[PBEsol] ZrTi2N3 [P-3m1], neutral Zr vacancy, 24-atom cell, from the pure elements (remark: doubtful: it includes the strain energy of another functional's geometry): defect formation energy = 3.45 eV
[HSE06@PBE] wurtzite cadmium sulphide (10-10) surface [P63mc, hexagonal], t_film = 10.9 Å: calculated band gap Eg = 2.29 eV [measured: bulk CdS (wurtzite, P63mc): band gap 2.5 eV (bulk)]
[SevenNet-0 (machine-learned potential)] monoclinic ordered HfTa0.25Nb0.75Re [P2/m, monoclinic]: cell volume per atom = 18.7 Å^3/atom
[r²SCAN] tetragonal thallium monoselenide: cell length a = 8.146 angstrom, lattice parameter c = 7.084 angstrom, density = 8.007 g/cm3, average nearest-neighbor distance ⟨dNN⟩ = 2.897 angstrom, closest atom–atom distance = 2.701 angstrom [measured: a = 8.036 Å (B37 type, X-ray diffraction), density 8.2 g/cm³ (tetragonal)]
[HSE06@PBE] GeSi5 [Imm2], (010) surface, 5.8 Å film, hydrogen-capped: calculated band gap Eg = 2.13 eV
[HSE06@PBE] Mg3ZnF8 [Cmmm]: calculated largest spacing between adjacent energy levels near the Fermi level = 8.147 eV, calculated HOMO-LUMO gap = 8.147 eV
[PBE] monoclinic TiHf2S6 [C2/m, monoclinic], freestanding sheet, 2L: electron affinity χ = 5.70 eV
[PW91] Pb2SnS3 [P-3m1], Bi substituting for Pb, 1 in 8 (remark: doubtful: it includes the strain energy of another functional's geometry): substitution energy E_sub = 1.07 eV
[SCAN] Ga3Al2P4As [Imm2], (100) surface, 7.9 Å film: calculated min. direct gap = 1.616 eV
[PBE0@PBE] rhombohedral Al2YLaO6 [R32, rhombohedral], Y_La⁰ center, supercell size: 40 atoms: calculated largest spacing between adjacent energy levels near the Fermi level = 7.566 eV, calculated HOMO-LUMO gap = 7.566 eV
[HSE03] 4H-silicon carbide (10-10) surface, film thickness: 8.0 Å, termination: H: calculated band gap Eg = 3.53 eV [measured: bulk SiC (4H, P63mc): band gap 3.26 eV (indirect)]
[LDA] trigonal FeMnTe2 (10-10) surface [P-3m1, trigonal], t_film = 14.4 Å: magnetic moment = 1.22 Bohr magnetons per atom